Compound	Space group	Case	Theory	Remark	Result
Ti$_2$Zr$_2$GeSi	P4mm, #99	neutral interstitial argon, supercell of 24 atoms	optB86b-vdW	-	N(E) within ~0.4 eV of E$_F$ 0.722 states/eV per atom
In$_2$Pd	Fddd, #70	-	DFT-PBEsol	-	N(E) within ~0.4 eV of E$_F$ 0.354 states/eV per atom; VRH shear modulus G 37.63 GPa; isotropic Young's modulus in the Voigt–Reuss–Hill (VRH) scheme 99.92 GPa; Poisson's ratio (Hill) 0.328; polycrystalline longitudinal elastic wave velocity v$_l$ 3.975 km s⁻¹; polycrystalline shear wave velocity 2.012 km s⁻¹
Zn$_2$Pd$_3$Nb	P4/mmm, #123	-	optPBE-vdW	doubtful: it includes the strain energy of another functional's geometry	ΔE$_f$ -0.5 eV atom⁻¹
CoCaLiH$_6$	F$\bar{4}$3m, #216	-	MACE-MPA-0+D3(BJ) (machine-learned potential)	-	lowest optical phonon frequency at Γ (imaginary shown as negative) 194.5 1/cm
SnPb$_4$Se$_2$Te$_3$	Imm2, #44	(010) slab, 9.5 Å thin film	hybrid DFT (HSE06)	-	calculated band-gap energy 1.1 eV
In4GaAs5	I-4m2	(100) surface, 6.4 Å film	DFT (LDA)	-	ionization energy 5.0 eV
Co	P6/mmm, #191	(0001) slab, 4.0 Å thin film	DFT-PBEsol	doubtful	magnetocrystalline anisotropy energy (positive for an easy axis) 0.130 meV atom⁻¹; MAE per unit area of the film (positive for easy axis) 0.789 mJ/m²
Cu$_5$Pd$_4$	I4/mmm, #139	(110) slab, 11.3 Å thin film	hybrid DFT (HSE06)	-	WF 4.6 eV